Computed values

- AgCuZnSiTe4 (I-4): r2SCAN with spin-orbit coupling r²SCAN-calculated overall uniaxial share of spin polarisation at the valence band edge 50 %, spin splitting at the bottom of the conduction band with the r2SCAN meta-GGA 4 meV, linear-in-k spin-splitting parameter of the conduction band edge from r²SCAN 0.22 eV Å, proportion of Rashba-type spin texture at the CB edge calculated with r²SCAN 73 %, single-axis share of the spin texture at the conduction band minimum in r²SCAN 69 %, overall single-axis fraction of the CBM spin texture (r2SCAN) 43 %